Simulation summary

Q: What does PET-OMAD-S (machine-learned potential) give for Ba₃Se₂Te [P3̄m1, no. 164]?
A: The formation energy per atom is -1.93 eV per atom.

Q: What does DFT (r2SCAN) give for In2Ga3P4Sb [Cm]?
A: The formation energy per atom is -0.38 eV per atom.